GGA-PBEsol predicts that a Pt2Mo-type Ni2V(010) slab (Immm) (3.5 Å film) has a work function of 4.71 eV. GGA-PBEsol predicts that a Ta2HfC3(001) slab (I4/mmm) (6.7 Å film) has a work function of 3.57 eV. GGA-PBEsol gives a W2GeSi3(010) slab (Amm2) (9.1 Å film) a work function of 4.46 eV. r2SCAN meta-GGA gives an AgTi2(110) slab (I4/mmm) (12.1 Å film) a work function of 3.83 eV. GGA-PBEsol gives the (001) surface of rock-salt LaAs (Fm-3m) (6.1 Å film) a work function of 3.64 eV. DFT-LDA predicts that Si substituting for Sb (site 3 of 4) in a sheet of SnGeSb4Se8 (25% Si) (remark: doubtful) has a work function of 5.18 eV. GGA-PBEsol gives a slab cut parallel to the (010) plane of Th2SiGe (about 12 Å thick (on the ordered crystal's own axes), with Zr for the outermost Th) a work function of 3.91 eV. GGA-PBEsol gives a ZrHf2CN2(110) slab (I4mm) (6.8 Å film) a work function of 2.69 eV.